Calculated properties

Q: What does r2SCAN+rVV10 with HSE06 band edges give for the indium monoselenide (0001) (P-6m2)/tetragonal barium triselenide (101) interface?
A: The valence offset (film less substrate) is -0.279 eV and the conduction offset (film less substrate) is -1.04 eV.

Task: estimate the r2SCAN+rVV10 with HSE06 band edges result for the tetragonal Ca₄As₂O(001)/tetragonal tin dioxide (110) interface, coincidence cell 2.
Answer: valence offset (film less substrate) 2.93 eV and conduction offset (film less substrate) 1.93 eV